First-principles data

Within PBEsol, Hf6CuAs2 (10-10) (space group #189) (6.3 Å thick) is found to have a work function of 3.96 eV.